When Mn substituting for Sn in Pd5SnSe in P4/mmm (1 in 4) is calculated with BEEF-vdW, the electronic density of states near the Fermi level (within about 0.4 eV) is 0.515 states/eV per atom, the spin polarization near E_F is -1.37 %, the net magnetic moment of the simulation cell (spin only) is 4.842 μ_B and the largest atomic spin magnetic moment is 4.167 μ_B. When La_Sr in Ca₅Sr₂Ba₅ in C2/m (1 in 6) is calculated with AM05, the electronic density of states near the Fermi level (within about 0.4 eV) is 1.273 states/eV per atom. We ran DFT-HSE06 on Zn_Al in Al₂TiSr₃O₉ in P3̄m1 (1 in 6) and found that its electronic density of states near the Fermi level (within about 0.4 eV) is 0.496 states/eV per atom. When AlGa₂Pd₄Ca in R3̄m is calculated with rev-vdW-DF2 (remark: doubtful), the electronic density of states near the Fermi level (within about 0.4 eV) is 0.368 states/eV per atom.